{"compound": "CeIrCuGe2", "space_group": "P4/nmm", "method": "GGA-PBE", "shear modulus μ [GPa]": 39.9, "modulus of elasticity [GPa]": 108}
{"compound": "CaAgBi", "space_group": "P63mc", "method": "r2SCAN+rVV10", "shear modulus μ [GPa]": 28, "modulus of elasticity [GPa]": 72}
{"compound": "YMg2Ag3", "space_group": "P-3m1", "method": "r²SCAN", "shear modulus μ [GPa]": 26, "modulus of elasticity [GPa]": 69}
{"compound": "half-Heusler MgCuSb", "space_group": "F-43m", "method": "r²SCAN", "shear modulus μ [GPa]": 44, "modulus of elasticity [GPa]": 110}
{"compound": "GdGa2", "space_group": "I41/amd", "method": "r²SCAN", "shear modulus μ [GPa]": 54.7, "modulus of elasticity [GPa]": 134}
{"compound": "Ni5Ga4", "space_group": "R-3", "system": "no spin", "method": "r²SCAN", "shear modulus μ [GPa]": 35, "modulus of elasticity [GPa]": 100}
{"compound": "GeSiP2N6", "space_group": "C2/c", "method": "r²SCAN", "shear modulus μ [GPa]": 214, "modulus of elasticity [GPa]": 506}
{"compound": "orthorhombic lithium magnesium nitride", "method": "r²SCAN", "shear modulus μ [GPa]": 86.5, "modulus of elasticity [GPa]": 203}